Computed values

crystal	symmetry	method	average distance from the In site to its first coordination shell [Å]
ordered Al₀.₅In₁.₅O₃	Pm, #6	PBEsol	2.185
In₆N₅P	Cm, #8	PBEsol	2.209